At the HSE06 hybrid DFT level, a neutral vacancy on the Ca sublattice in Ca2Pt3AgGe4 (space group P-4m2, #115) (30-atom cell, from the pure elements) (remark: doubtful: it includes the strain energy of another functional's geometry) shows a defect formation energy of 3.55 eV.